Simulation summary

DFT-r2SCAN predicts that HfPd₆Sn (P4/mmm, tetragonal) has an optical dielectric constant (real part, 633 nm) of 4.1 and an imaginary part of the relative permittivity at 633 nm of 28.
DFT-r2SCAN predicts that Hf₃IrC (Cmcm, orthorhombic) has an optical dielectric constant (real part, 633 nm) of -0.26 and an imaginary part of the relative permittivity at 633 nm of 20.
DFT-r2SCAN gives Ag₂AuAl (C2/m, monoclinic) an optical dielectric constant (real part, 633 nm) of -11 and an imaginary part of the relative permittivity at 633 nm of 13.
DFT-r2SCAN predicts that AcAuGa₆ (P4/mmm, tetragonal) has an optical dielectric constant (real part, 633 nm) of 1.4 and an imaginary part of the relative permittivity at 633 nm of 25.
r²SCAN+rVV10 predicts that Ta₂NbTe₆ (C2/m, monoclinic) has an optical dielectric constant (real part, 633 nm) of 5.8 and an imaginary part of the relative permittivity at 633 nm of 13.
DFT-r2SCAN gives Y2ZrInO (P4/mmm) an optical dielectric constant (real part, 633 nm) of -1.7 and an imaginary part of the relative permittivity at 633 nm of 23.
DFT-r2SCAN gives La2Ir2Al (C2/c) an optical dielectric constant (real part, 633 nm) of 0.61 and an imaginary part of the relative permittivity at 633 nm of 18.
DFT-r2SCAN predicts that Ag₅Au₃ (I-4m2, tetragonal) has an optical dielectric constant (real part, 633 nm) of -16 and an imaginary part of the relative permittivity at 633 nm of 2.1.